{"formula": "NaAgGa2Te4", "sg": "I-42m", "xc": "DFT-LDA", "remark": "doubtful: it includes the strain energy of another functional's geometry", "formation energy [eV/atom]": -0.29}